Calculated properties

LaNiGa (C2/m) | DFT-r2SCAN | ⟨dNN⟩ (Ni site, 10-fold coordination): 2.924 Å